Computed values

Within r²SCAN, Na₂AgAlAs₂ [Ibam] is found to have a field gradient Vzz (Na) of 0.45 ×10²¹ V/m², a field gradient's asymmetry (Na) of 0.44, a quadrupole coupling size (Na) of 1.13 MHz, a highest NQR line (Na) of 0.585 MHz, a field gradient Vzz (Ag) of 1.87 ×10²¹ V/m² and a field gradient's asymmetry (Ag) of 0.44.
In₄GaBi [Immm] was studied in r²SCAN, where its field gradient Vzz (Ga) equals -4.94 ×10²¹ V/m², its field gradient's asymmetry (Ga) equals 0.29, its quadrupole coupling size (Ga) equals 20.4 MHz, its highest NQR line (Ga) equals 10.4 MHz, its field gradient Vzz (Bi) equals -13.4 ×10²¹ V/m² and its field gradient's asymmetry (Bi) equals 0.46.